Simulation summary

| formula | space group | functional | result |
|---|---|---|---|
| CsPm(SeO4)2 | P-3, trigonal | r2SCAN | VB1–VB2 splitting 0.00 eV |
| sodium manganese chromium selenide Na4Mn3CrSe8 | R-3m, rhombohedral | r2SCAN | modulus of the chromium nuclear quadrupole coupling e²Qq/h 1.91 MHz; frequency of the uppermost Cr NQR line 0.956 MHz |